Simulation summary

r²SCAN run on monoclinic HfO2, Ir at the Hf position, charge-state-specific ground-state geometry (remark: the supercell may bias an open shell's anisotropy; not checked against measurements) finished: formation energy sensitivity to equibiaxial tensile strain in the (001) plane for the defect with charge 0, ∂E_form/∂ε = 73 meV/%, strain derivative of the defect formation energy under uniaxial tension along [100], charge state 0 = -8 meV/%
r2SCAN+rVV10//rev-vdW-DF2 run on tmm adsorbed on Ru(10-11), tmm: trimethylenemethane (remark: the same calculation in rev-vdW-DF2 missed its lab check) finished: E_form using CH4 gas and H2 gas as references = 2.21 eV
r²SCAN run on amorphous In-Ga-O with In:Ga = 2:1, Ga atom (bonded to 5 O; 3.89 Å from the defect) at an O vacancy holding one H (charge +1; as H on metal; the missing O was bonded to 2 In and 1 Ga; nearest metals In at 2.0 Å, In at 2.1 Å, Ga at 2.8 Å, In at 3.1 Å and Ga at 3.2 Å) (remark: such values missed their lab check; a learned potential made the glass; includes a lasting rearrangement of the glass) finished: C_Q(⁷¹Ga) = 12.4 MHz, EFG asymmetry parameter η = 0.59
r²SCAN run on TiN in Fm-3m, Sc on Ti's site at the coherent twin boundary through the cations on (111) finished: Bader charge on Sc at the site closest to the fault plane = 1.70 e, d_min(Sc–X) at the site nearest the fault plane, X = any neighboring atom = 2.204 Å, QTAIM charge of Sc at a site remote from the fault = 1.78 e, d_NN(Sc) far from the fault = 2.159 Å, ΔV_rel at a site remote from the fault plane = 3.1 Å3
RPBE on r2SCAN+rVV10 geometries run on adsorbate-free Rh (111) facet finished: work function φ = 4.97 eV
PBEsol ΔSCF on r2SCAN+rVV10 geometries run on bare C54-TiSi2(001), O atom (bonded to Mo, and to Si and Ti of the surface) of intact adsorbed MoO2Cl2, coverage 0.64 per nm² (remark: its lab check passed, but had no case like this; the thin slab distorts; the surface is metastable, as it has a lower form; partly dissociated, with a bond stretched by over 18%; at best metastable, as a reacted form is lower) finished: O 1s core-level binding energy (CLBE, Fermi-level reference, aligned to one measured peak) = 530.24 eV
r2SCAN molecular dynamics run on rearranged form of amorphous SiO2 with F, one impact of a neutral 25 eV H atom, incident along the normal, aimed at a point 0.1 Å from the highest Si atom, on a line that passes 0.89 Å from F 0.8 Å above the top and 0.10 Å from Si 0.4 Å below the top, slab at 0 K, depths below the host's highest atom, negative above it (remark: one trajectory, not a mean; a learned potential made the glass) finished: depth coordinate of the projectile at time 0.1 fs = -3.55 Å, depth coordinate of the projectile at time 1 fs = -2.92 Å, depth coordinate of the projectile at time 2 fs = -2.29 Å, depth coordinate of the projectile at time 2.9 fs = -1.67 Å, depth coordinate of the projectile at time 3.8 fs = -1.04 Å, depth coordinate of the projectile at time 4.9 fs = -0.44 Å
PBE0-D3(BJ)//ωB97X-D3(BJ) run on gaseous HfI⁻, triplet, anion of: hafnium monoiodide (remark: the singlet is spin-contaminated, so the true gap is probably about twice this) finished: singlet–triplet splitting ΔE_ST (singlet minus triplet, no ZPE) = 0.25 eV